{"formula": "bcc elemental iron", "case": "(111) surface, thickness t = 14.6 Å", "xc": "EAM (force field)", "γ_surf [J/m^2]": 2.00, "observed": "Fe (δ, Im-3m): mean surface energy 2.08 J/m² (at the melting point)"}